First-principles data

Within r2SCAN, Ti3(CN2)4 [P63/mmc] is found to have a crystal density of 3.03 g/cm3, an energy relative to competing phases of 296 meV atom⁻¹, a cohesive energy per atom of 6.03 eV atom⁻¹ and a DOS(E_F) of 0.15 per eV per atom.